Q: What does r2SCAN give for Al4P2AsSb in R3m?
A: The orientationally averaged effective hole mass (harmonic average) is 0.286 m_0.

Task: estimate the r2SCAN+D3(BJ) result for Sn3TeSe8 in R-3m.
Answer: lowest optical phonon frequency at Γ (imaginary shown as negative) 55.81 cm^-1